With PBEsol, we obtain for Ti3C2 in Immm, #71 a volumetric mass density of 4.70 g/cm³ and a density of states at the Fermi level of 0.55 per eV per atom.

Calculations on PdSnTe in F-43m, #216 with r2SCAN yield a volumetric mass density of 7.92 g/cm³, a decomposition energy ΔEd (compound minus competing phases) of 165 meV/atom, a cohesion energy of 3.49 eV/atom and a density of states at the Fermi level of 0.13 per eV per atom.

With r2SCAN+rVV10, we obtain for ordered BiI2.5Cl0.5 in Cm, #8 a volumetric mass density of 5.40 g/cm³ and a cohesion energy of 2.30 eV/atom.

Calculations on CaTi3N4 in R-3m with r2SCAN yield a volumetric mass density of 4.78 g/cm³, a decomposition energy ΔEd (compound minus competing phases) of 13 meV/atom, a cohesion energy of 6.19 eV/atom and a density of states at the Fermi level of 0.26 per eV per atom.

Calculations on SnF2 in Pna21, #33 with r2SCAN yield a volumetric mass density of 4.83 g/cm³ and a cohesion energy of 4.04 eV/atom. In the lab, SnF2 (C2/c) shows a cohesive energy of 3.81 eV per atom (heats of formation). In the lab, SnF2 (monoclinic, C2/c) shows a density of 4.875 g/cm³ (single crystal, 293 K, X-ray).

With r2SCAN, we obtain for ScInTe2 in R-3m a volumetric mass density of 5.59 g/cm³, a decomposition energy ΔEd (compound minus competing phases) of 25 meV/atom, a cohesion energy of 3.74 eV/atom and a density of states at the Fermi level of 0.10 per eV per atom.

Calculations on Cs2AlBrF4 in P4/mmm, #123 with r2SCAN+rVV10 yield a volumetric mass density of 4.75 g/cm³, a decomposition energy ΔEd (compound minus competing phases) of 36 meV/atom and a cohesion energy of 4.55 eV/atom.

With r2SCAN, we obtain for CuSeCN in P63mc, #186 a volumetric mass density of 3.58 g/cm³, a decomposition energy ΔEd (compound minus competing phases) of 355 meV/atom and a cohesion energy of 4.45 eV/atom.